{"compound": "tetragonal KAlF₄(001) on tetragonal RbAlF₄(001)", "method": "r²SCAN+rVV10 with HSE06 band edges", "valence band offset (KAlF₄ relative to RbAlF₄) [eV]": 0.104, "conduction band offset (KAlF₄ relative to RbAlF₄) [eV]": 0.143}
{"compound": "cubic LaZn(110)/cubic BP(110) interface", "method": "r²SCAN+rVV10", "d_min (film–substrate) [Å]": 2.26, "interface dipole barrier [eV]": -2.36}
{"compound": "Fm-3m MgO(100) on Pnma Sb2Se3(101)", "method": "r²SCAN+rVV10", "work per unit area to separate the interface into two free surfaces [J/m2]": 0.252, "d_min (film–substrate) [Å]": 2.93, "interface dipole barrier [eV]": 0.00575}
{"compound": "α-tungsten monoboride", "method": "r²SCAN", "elastic shear modulus [GPa]": 221, "modulus of elasticity [GPa]": 551, "experiment": "WB (β, orthorhombic Bf CrB-type, Cmcm): Young's modulus = 608 GPa"}